First-principles data

r²SCAN predicts that a neutral niobium-site vacancy (V_Nb) in monoclinic strontium iron niobate (space group No. 14) (40-atom supercell, referenced to the pure elements) (remark: not the ground state; doubtful) has a formation energy of 11.53 eV.

HSE gives tungsten-site arsenic (As_W) in delta-tungsten mononitride (space group No. 187) (substitution level 1/18) (remark: doubtful: this method may have relaxed the cell to another structure than the given one) a substitution energy of 1.68 eV.

DFT-LDA gives the (100) face of monoclinic Y6CSe3S2 (space group No. 12) (9.5 Å thick layer) a work function of 2.83 eV.

N12-SX gives monoclinic La3Cs3Te5S (space group No. 8) a calculated band gap of 2.37 eV.

HSE predicts that a (100) slab of Al2GaPdLa (approximately 9 Å in thickness, {100}-oriented in the parent tetragonal frame, indium in place of the outermost aluminum) has a work function of 4.10 eV.

GAM predicts that a neutral Ga vacancy in Sc6NiGa2 (space group P-62m) (27-atom cell) has a density of states within about 0.4 eV of the Fermi level of 1.437 states/eV per atom, a net spin moment of the cell of 0.004 μB and a largest spin moment on one atom of 0.001 μB.

r²SCAN gives niobium-site rhodium (Rh_Nb) (8-fold site) in γ-pentaniobium trisilicide (substitution level 1/20) a lattice constant a of 7.530 Å, a lattice constant c of 5.237 Å, a mean distance from the doped site to its 8 nearest neighbours of 2.607 Å and a change in volume per atom of -0.989 %.

HSE12s predicts that indium-site titanium (Ti_In) in fluorite-type In2Au (substitution level 1/16) has a density of states within about 0.4 eV of the Fermi level of 0.347 states/eV per atom.

HSE gives the (100) surface of KMnTe2 (space group I-4m2) (8.5 Å film) a calculated band gap of 0.00 eV.

GGA-PBEsol predicts that the (001) face of orthorhombic Mn3P (space group No. 63) (5.2 Å thick layer) (remark: not the ground state; doubtful) has a density of states within about 0.2 eV of the Fermi level of 1.018 states/eV per atom, a spin polarisation near the Fermi level of -12.31 % and a largest spin moment on one atom of 2.509 μB.

r2SCAN+rVV10 predicts that monoclinic Ga3AlNi2Y2 (space group No. 8) has a volume of 17.1 Å³/atom.

r2SCAN+SOC predicts that the (100) face of tetragonal WTa4 (space group No. 87) (7.3 Å thick layer) has a surface energy of 3.18 J/m2.

BEEF-vdW gives the (11-20) face of hexagonal NaGeP (space group No. 186) (10.9 Å thick layer) an electron affinity of 3.43 eV.

HSE predicts that cubic silver (space group No. 225) has a density of states within about 0.4 eV of the Fermi level of 0.269 states/eV per atom.

HSE gives monoclinic AgCuSc2Ba2Se6 (space group No. 6) a mean distance from Cu to its 6 nearest neighbours of 2.675 Å and a mean distance from Ag to its 6 nearest neighbours of 2.708 Å.

r²SCAN predicts that the (11-20) face of trigonal Ni2HfAs2 (space group No. 164) (3.9 Å thick layer) has a density of states within about 0.2 eV of the Fermi level of 0.636 states/eV per atom.